Computed values

| crystal | space group | functional | remark | density of states within about 0.2 eV of the Fermi energy [states/eV per atom] |
|---|---|---|---|---|
| Ba2Zn4AlGaPb2 | No. 38 | AM05 | doubtful | 0.381 |